Calculated properties

| formula | space group | case | theory | result |
|---|---|---|---|---|
| monoclinic PtPd2NiSi4 | Pm | - | DFT-PBEsol | density of states within about 0.2 eV of the Fermi level 0.295 states/eV per atom |
| orthorhombic Pd2GeSi | Pmc21 | sheared by +3.6% between the [001] and [100] axes | DFT-PBE | density of states within about 0.2 eV of the Fermi level 0.285 states/eV per atom |
| cubic BiSb | F-43m | - | r2SCAN+rVV10 | density of states within about 0.2 eV of the Fermi level 0.465 states/eV per atom; mean Fermi velocity 5.368 10⁵ m/s |
| orthorhombic PbPd2O3 | Cmmm | pressurized to 12 GPa | SCAN | density of states within about 0.2 eV of the Fermi level 0.507 states/eV per atom |
| hexagonal ScNbSe4 | P-6m2 | -2.4% isotropic strain within the (0001) plane | PBE+D3(BJ) | density of states within about 0.2 eV of the Fermi level 0.924 states/eV per atom; mean in-plane stress, positive in tension -3.460 GPa |
| cubic TiAg | Pm-3m | - | DFT-PBEsol | density of states within about 0.2 eV of the Fermi level 0.931 states/eV per atom; mean Fermi velocity 2.854 10⁵ m/s; spin polarisation near the Fermi level -2.12 %; largest spin moment on one atom 0.701 μB |
| Sn | Fm-3m | +2.4% uniaxial strain along [111], other dimensions held | RPBE+SOC | density of states within about 0.2 eV of the Fermi level 0.544 states/eV per atom; mean Fermi velocity 14.58 10⁵ m/s |
| CrB-type YGe | - | - | DFT-PBEsol | density of states within about 0.2 eV of the Fermi level 0.508 states/eV per atom |